Simulation summary

- (1 0 0)-oriented tetragonal Cl5Cs2In surface [P4/mmm, No. 123]: the study of adsorption in HSE06+D4 (starting from r2SCAN+rVV10's structures) HSE06-D4 adsorption energy of CO -0.20 eV
- (0 0 1)-oriented orthorhombic MoW surface [Cmmm, No. 65]: the study of adsorption in HSE06+D4 (starting from r2SCAN's structures) (remark: on one of two sides that nearly tie) HSE06-D4 adsorption energy of CO -2.38 eV
- BaAg2Te2 [Pnma], (210) surface: the study of adsorption in HSE06+D4 (starting from r2SCAN's structures) HSE06-D4 adsorption energy of CO -0.43 eV
- (2 2 1)-oriented orthorhombic GaPt5Sc2 surface [Cmmm, No. 65]: the study of adsorption in HSE06+D4 (starting from r2SCAN's structures) HSE06-D4 adsorption energy of CO -1.64 eV
- ScPt2Si [Cmcm], (112) surface: the study of adsorption in HSE06+D4 (starting from r2SCAN's structures) HSE06-D4 adsorption energy of CO -1.72 eV
- (1 0 0)-oriented tetragonal AgAl2CuTe4 surface [I-4, No. 82]: the study of adsorption in HSE06+D4 (starting from r2SCAN's structures) HSE06-D4 adsorption energy of CO -0.77 eV
- (0001)-oriented trigonal Mg3Se6Si2 surface [P-31c, No. 163], slab: large: the study of adsorption in HSE06+D4 (starting from r2SCAN+rVV10's structures) HSE06-D4 adsorption energy of CO -0.63 eV
- (0001)-oriented rhombohedral MgSb2Te4 surface [R-3m, No. 166]: the study of adsorption in HSE06+D4 (starting from r2SCAN+rVV10's structures) HSE06-D4 adsorption energy of CO -0.10 eV
- (0 0 1)-oriented monoclinic Ga7N8Sc surface [Cm, No. 8]: the study of adsorption in HSE06+D4 (starting from r2SCAN's structures) HSE06-D4 adsorption energy of CO -1.35 eV
- PbUF6 [Fm-3m], (100) surface: the study of adsorption in HSE06+D4 (starting from r2SCAN+rVV10's structures) HSE06-D4 adsorption energy of CO -0.22 eV
- (1 0 0)-oriented tetragonal AgAsIn2S2 surface [I-4m2, No. 119], slab: large: the study of adsorption in HSE06+D4 (starting from r2SCAN+rVV10's structures) HSE06-D4 adsorption energy of CO -0.46 eV
- MgCd3Te4 [P-43m], (100) surface: the study of adsorption in HSE06+D4 (starting from r2SCAN+rVV10's structures) HSE06-D4 adsorption energy of CO -0.21 eV